Calculated properties

orthorhombic CaCoSnO4 (space group Imma, #74) by r²SCAN+U → nearest-neighbour bond length d(Sn–O) 2.05 Å, nearest-neighbour bond length d(Co–O) 2.13 Å, nearest-neighbour bond length d(Ca–O) 2.20 Å
Tl2PbTa2O7 (space group I4/mmm) by r2SCAN → nearest-neighbour bond length d(Ta–O) 1.86 Å, nearest-neighbour bond length d(Pb–O) 2.79 Å, nearest-neighbour bond length d(Tl–O) 2.86 Å
Tl2CoGeO6 (space group R3) by r²SCAN+U → nearest-neighbour bond length d(Ge–O) 1.89 Å, nearest-neighbour bond length d(Co–O) 2.07 Å, nearest-neighbour bond length d(Tl–O) 2.15 Å
monoclinic K7Fe5S10 (space group C2/c, #15) by r²SCAN+rVV10 → nearest-neighbour bond length d(Fe–S) 2.24 Å, nearest-neighbour bond length d(K–S) 3.05 Å
orthorhombic Li2Nb(PO4)2 (space group Pnnm, #58) by r2SCAN → nearest-neighbour bond length d(P–O) 1.49 Å, nearest-neighbour bond length d(Li–O) 1.80 Å, nearest-neighbour bond length d(Nb–O) 2.00 Å
tetragonal BaMgAs2 (space group I4/mmm, #139) by r²SCAN+rVV10 → nearest-neighbour bond length d(Mg–As) 2.65 Å, nearest-neighbour As–As distance 2.99 Å, nearest-neighbour bond length d(Ba–As) 3.36 Å
cubic NaCaHgSb (space group F-43m, #216) by r²SCAN+rVV10 → nearest-neighbour bond length d(Ca–Hg) 3.25 Å, nearest-neighbour bond length d(Ca–Sb) 3.25 Å, nearest-neighbour bond length d(Na–Hg) 3.25 Å
trigonal CsKMoF6 (space group P-31c, #163) by r²SCAN+U → nearest-neighbour bond length d(Mo–F) 1.97 Å, nearest-neighbour bond length d(K–F) 2.65 Å, nearest-neighbour bond length d(Cs–F) 3.02 Å